At the HSE06 on r2SCAN geometries level, an O atom (bonded to 1 In, 1 Ga and 2 Zn at 1.89 to 2.42 Å) in a-InGaZnO₄ at a low density of 5.53 g/cm³ (defect-free quenched configuration #1) (remark: such values missed their lab check; a learned potential made the glass) shows a nuclear quadrupole coupling constant C_Q of ¹⁷O of -3.23 MHz.